* Sc₂TcNi (110) (P4/mmm, tetragonal): r²SCAN surface formation energy 1.84 J/m^2
* Na₂InAlSn₄ (001) (C2, monoclinic): r²SCAN surface formation energy 0.67 J/m^2
* NdN (Fm-3m), (100) surface: r²SCAN surface formation energy 0.87 J/m^2
* YWN₃ (112̄6) (R3c, rhombohedral): r²SCAN surface formation energy 1.68 J/m^2